Computed values

amorphous In-Zn oxide (In:Zn = 1:2), Zn atom (with a share of the trapped electrons; neighbours O at 1.94, 1.98 and 2.02 Å; nearest metal Zn at 2.42 Å; 2.9 Å from the defect) at an O vacancy holding one H (charge -1; as H on metal; the missing O was bonded to 3 In and 2 Zn; nearest metals In at 1.8 Å, Zn at 2.1 Å, In at 2.3 Å, In at 2.8 Å and Zn at 2.9 Å) by HSE06 on r2SCAN geometries (remark: such values missed their lab check; a learned potential made the glass; it may ionize in a larger cell; metals trap two of the electrons, and in HSE06 such forms are almost never as stable as charge +1) => ⁶⁷Zn quadrupole coupling constant (C_Q) 11.9 MHz, EFG asymmetry parameter η 0.27
polar orthorhombic (Pca21) ZrO2 with Ti on 12.5% of the cation sites, (001) film at -2% biaxial strain, one quasi-random Zr28Ti4O64 cell, lowest unconstrained path found for polarization reversal in 32 formula units by DFT-LDA (remark: not checked against measurements; the path passes a structure below both polar states) => ferroelectric switching barrier 21.6 meV per formula unit
a-InZnO (In:Zn = 1:3), O atom (neighbours Zn at 1.92 Å (which has 4 O), Zn at 1.94 Å (5 O), In at 2.12 Å (5 O), In at 2.23 Å (6 O)), defect-free, quenched sample 7 by DFT (r2SCAN) (remark: not checked against measurements; a learned potential made the glass) => initial-state ΔBE(O 1s) vs. the O mean in the defect-free film 0.11 eV
bare Ir(111), C atom (bonded to 3 H and C; one of 4 alike) of intact adsorbed Zr(NEtMe)4, coverage 0.63 per nm² by PBEsol ΔSCF on r2SCAN+rVV10 geometries (remark: its lab check passed, but had no case like this; a charge-transfer final state, so the main line may lie higher) => BE(C 1s) relative to the Fermi edge with single-line experimental calibration 284.59 eV
H-covered Ge(111) with one adatom bound to each topmost Ge, etch step Cl2(g) → Cl (on a further Ge) + Cl (on the site's neighbour Ge), with the surface's Ge-Ge and Ge-Ge parted, and Ge-H formed (the first reaction of Cl2 near the Ge-Ge back bond of (*Ge)3GeH), 1.25 nm² cell by r2SCAN+rVV10 (remark: so low a frequency is only rough) => TS imaginary frequency (lower bound) 101 cm-1
H2O2-mediated Hf–O bond cleavage in Hf(OH)3–OTi(OH)3 in water, a cluster model of doped or mixed HfO2, with the O–O bond of H2O2 retained, 3 further explicit waters, etchant at 1 mol/L, a path on which the metal first binds the new group by ωB97M-V/SMD//B3LYP-D4 (remark: this method missed its lab check; the metal has fewer neighbors than in many solids, so may react far more easily than its film; the metal may hold too few waters; ωB97M-V's barriers on metals are below measured ones; forms with a further bridge, which can be much lower, were left out) => gas-phase electronic term ΔE‡_gas of the Gibbs energy of activation at 25 °C 37.5 kJ mol⁻¹, continuum solvation contribution to the Gibbs energy of activation at 25 °C 26.0 kJ mol⁻¹, zero-point component ΔE_ZPE of the Gibbs activation energy at 25 °C -6.9 kJ mol⁻¹, ΔH_therm contribution to ΔG‡(25 °C) -2.1 kJ mol⁻¹, entropy correction (-TΔS) to the Gibbs activation energy at 25 °C 3.2 kJ mol⁻¹
gas-phase ion-pair formation e⁻ + MgCp(SiH3) → MgCp⁺ + SiH3⁻ + e⁻ by ωB97M-V//ωB97X-D3(BJ) (remark: not checked against measurements) => thermodynamic threshold energy at 0 K 7.73 eV
isolated Sr atom on substrate-free single-layer h-BN with a 21.8° misorientation tilt boundary of pentagons and heptagons having homonuclear N-N bonds by r2SCAN+rVV10 (remark: not checked against measurements) => penetration barrier from above, relative to the landing site 4.59 eV, activation energy for passing through the sheet from below, starting from the landing site 5.33 eV
stepped Ta(110) surface with a single Al adatom at a close-packed step by transition-state theory on RPBE with PBEsol's prefactor (remark: the same calculation in r2SCAN+rVV10 missed its lab check on barriers) => k_hop,down per path (T = 25 °C) 0.011 s⁻¹, k_hop,down per path (T = 100 °C) 9.7 s⁻¹, k_hop,down per path (T = 250 °C) 22000 s⁻¹, k_hop,down per path (T = 400 °C) 1.6e+06 s⁻¹
Σ9 (771)/(-5-57)[1-10] asymmetric tilt grain boundary in rock-salt MgO by DFT (r2SCAN) => nearest-neighbour Mg–Mg distance 2.58 Å, d_min(Mg-O) 1.87 Å, nearest-neighbour O–O distance 2.61 Å
WF6 adsorbed on bare RuO2(110), coverage 0.85 per nm², intact by rev-vdW-DF2 (remark: the same calculation in r2SCAN+rVV10 missed its lab check; partly dissociated, with a bond stretched by over 18%) => ΔE_ads (negative means binding) -1.17 eV
AlN [F-43m], in tension along [100], other stresses relaxed by DFT (PBEsol) => true tensile stress σ at ε = 1% 1.82 GPa, true tensile stress σ at ε = 2.5% 4.80 GPa, true tensile stress σ at ε = 5% 10.4 GPa, true tensile stress σ at ε = 7.5% 16.7 GPa, true tensile stress σ at ε = 10% 23.5 GPa, true tensile stress σ at ε = 12.5% 30.6 GPa
4H-SiC(0001), with one H on each top Si atom, after adsorbing 6.1 HCl per nm², 0.98 nm² cell by RPBE//r2SCAN+rVV10 (remark: a rebuilt layer, which a real surface needn't reach; on the hexagonally stacked one of this polytype's two terraces; r2SCAN+rVV10 missed its lab check on level shifts) => E_vac(modified) − E_vac(unmodified), each relative to the potential deep in the slab 0.50 eV
reaction SiN(C(CH3)(NCH3))(CH3)* → Me-amd* + Si* on Co/Si-terminated CoSi2(110), Me-amd: N,N'-dimethylacetamidinate by rev-vdW-DF2 (remark: not checked against measurements) => ΔE of reaction with adsorbates at infinite separation 0.18 eV
a-InGaO (In:Ga = 1:2), O atom (bonded to 1 In and 3 Ga; 3.00 Å from the defect) at interstitial H (charge +1; as a hydroxyl; nearest metals Ga at 2.4 Å, In at 2.8 Å, Ga at 2.8 Å, In at 3.0 Å and Ga at 3.1 Å) by LAK on r2SCAN geometries (remark: such values missed their lab check; a learned potential made the glass) => ¹⁷O quadrupolar coupling constant C_Q 2.94 MHz
a-GaZnO (Ga:Zn = 1:5), O atom (bonded to 4 Zn at 1.97 to 2.09 Å), defect-free, quenched sample 3 by DFT (r2SCAN) (remark: such values missed their lab check; a learned potential made the glass) => ¹⁷O quadrupolar coupling constant C_Q 2.37 MHz, EFG asymmetry parameter η 0.85